According to r2SCAN, B on C's site next to Ge on Si's site in 4H-SiC (space group P63mc) (in its lowest form at each charge) (remark: not checked against measurements) has a charge-state transition level (0/-) referenced to the VBM of 0.45 eV, a d(E_T − E_V)/dp, 0/-1 level of 3 meV/GPa and a pressure coefficient of the energy separation from the (0/-1) level up to the CBM of -1 meV/GPa.
According to G₀W₀@r2SCAN + r2SCAN relaxation energies, the C_{i} defect in tetragonal hafnium oxide (remark: a lower state may be missing; the host's gap may be too narrow; not converged with the cell's size; not checked against measurements) has a charge-state transition level (2+/2-) referenced to the VBM of 3.91 eV.
At the HSE06 level, the Al_{Si}–C_{Si} center in β-silicon nitride (spin-polarized, total moment 0 μB at charge state -1 and 1 μB at charge state -2) (remark: the pair isn't bound at some charges) shows a charge-state transition level (-/2-) referenced to the VBM of 4.57 eV and a charge-state transition level (-/2-) under the CBM of 1.20 eV.
According to HSE06, the P_{Al} defect in luzonite Ga3AlAs4 (alloy with an ordered atomic arrangement) (remark: a charge may not be stable) has a charge-state transition level (2+/+) referenced to the VBM of 0.83 eV, a charge-state transition level (2+/+) under the CBM of 0.84 eV, a charge-state transition level (+/0) referenced to the VBM of 1.00 eV and a charge-state transition level (+/0) under the CBM of 0.67 eV.
At the G₀W₀@r2SCAN + r2SCAN relaxation energies level, the Pd_{Nb} defect in ferroelectric lithium niobate (space group R3c, No. 161) (remark: less sure for a partly filled d or f shell; a charge may not be stable; the host's gap is unsure; not converged with the cell's size; not checked against measurements) shows a charge-state transition level (-/2-) referenced to the VBM of 3.22 eV.
According to HSE06, Mn on B's site in BN (space group F-43m) (net spin 1 μB at charge +1 and 2 μB at charge 0, in a metastable form at charge 0) (remark: a lower electronic state was found) has a charge-state transition level (+/0) referenced to the VBM of 2.30 eV and a charge-state transition level (+/0) under the CBM of 3.48 eV.
At the DD-PBE0 on r2SCAN geometries level, an extra Rh atom in amorphous SiOₓ with x = 1.75 (mean over cells' lowest sites) (remark: not checked against measurements; the glass is a bond-switching model; charge or spin leaves the guest in some cells; an electronic state is unsure) shows a charge-state transition level (3+/2+) referenced to the VBM of 0.51 eV.
According to r2SCAN, the S_{O}–V_{Ga} center in beta-gallium oxide (mean bond lengths 1.84 Å to the 4 O neighbours of the Ga site and 1.87 Å to the 3 Ga neighbours of the O site, net magnetization 0 μB at charge +1 and 1 μB at charge 0) (remark: one charge is never the lowest (negative U); the same atoms are lower as another defect; it has rearranged away from the named sites; this method missed its lab check) has a charge-state transition level (+/0) referenced to the VBM of 2.70 eV and a charge-state transition level (+/0) under the CBM of 0.33 eV.
According to DD-r2SCAN, Sr on Hf's site in HfZrO4 (space group Pc) (net spin 1 μB at charge +1 and 0 μB at charge 0) (remark: the same atoms are lower as another defect; the host itself traps this carrier about as well) has a charge-state transition level (+/0) referenced to the VBM of 1.08 eV and a charge-state transition level (+/0) under the CBM of 5.25 eV.
According to r2SCAN+rVV10 on r2SCAN geometries, an additional Pt atom in F-doped silica glass (SiOF) with 7% F (most stable site in each amorphous cell, cell-averaged) (remark: not checked against measurements; the glass is a bond-switching model) has a charge-state transition level (2+/+) referenced to the VBM of 0.96 eV, a charge-state transition level (+/0) referenced to the VBM of 2.30 eV and a charge-state transition level (0/-) referenced to the VBM of 4.94 eV.
At the HSE06 level, the Pb_{Al} defect in alpha-aluminum fluoride (space group R-3c, No. 167) (remark: spin-orbit coupling matters here, and is left out; the host's gap may be too narrow; this method missed its lab check) shows a charge-state transition level (+/0) referenced to the VBM of 4.31 eV, a charge-state transition level (+/0) under the CBM of 6.23 eV, a charge-state transition level (0/-) referenced to the VBM of 5.05 eV and a charge-state transition level (0/-) under the CBM of 5.49 eV.
At the DD-RSH-CAM level, the Li_{Mg} defect in magnesium aluminate spinel (space group Fd-3m, No. 227) (remark: the carriers may be the host's own; a charge may not be stable; the host's gap may be too wide; this method missed its lab check) shows a charge-state transition level (+/0) referenced to the VBM of 1.91 eV.